| Formula | Symmetry | System | Method | Result | lab value |
|---|---|---|---|---|---|
| LiLaTi₂O₆ | I4̄2m, no. 121 | at 3 GPa | GGA-PBEsol | volume 10.9 Å³ per atom | - |
| SnWO₅ | Pmc2₁, no. 26 | on the lattice of TiWO5 | r²SCAN | theoretical smallest direct gap 3.406 eV | - |
| WSSe | P-6m2 | - | PBE+D3(BJ) | energy of formation -0.75 eV per atom | - |
| ordered Mg₀.₅Zn₀.₅O | P3m1, no. 156 | +0.5% biaxial strain in the (0001) plane | PBE+D3 | theoretical band gap 1.76 eV | Mg0.5Zn0.5O (alloy): band gap 4.5 eV (film) |